Calculated properties

We ran r2SCAN+rVV10 on Ga₃CsSb₄(010) surface in C222 and found that its E_vac − E_VBM is 1.6 eV.